Simulation summary

| Crystal | Symmetry | System | Method | Average Hubbard interaction ⟨U⟩ by the linear-response (LR) method [eV] | Metal–ligand Hubbard ⟨V⟩ (LR) [eV] | d-projected weight at the valence-band maximum (VBM) within PBEsol+U+V [%] |
|---|---|---|---|---|---|---|
| monoclinic TlTiCl$_3$ | C2/c, #15 | element: Ti | PBEsol+U+V | 4.99 | 0.26 | 77 |